Formula  System  Theory  Remark  Nuclear quadrupole coupling constant C_Q of ⁶⁷Zn [MHz]  EFG tensor asymmetry
InGaZnO4 (amorphous, low density, 5.24 g/cm³)  Zn atom (with a share of the trapped electrons; neighbours O at 1.90, 1.98 and 2.20 Å; nearest metal Ga at 2.51 Å; 1.75 Å from the defect) at an O vacancy (charge 0; the missing O was bonded to 1 Ga and 3 Zn; nearest metals Ga at 1.6 Å, Zn at 1.7 Å, Zn at 2.5 Å, Zn at 2.6 Å and Zn at 3.7 Å)  r2SCAN  such values missed their lab check; a learned potential made the glass  26.6  0.53